{"formula": "WMn2Si", "sg": "Fm-3m", "case": "(110) surface, 8.1 Å film", "xc": "HSE", "magnetic moment [μB/atom]": 0.55}